Calculated properties

Crystal, Space group, Functional, Bulk modulus [GPa]
Sr2FeTaO6, P4/mmm, SevenNet-0 (machine-learned potential), 147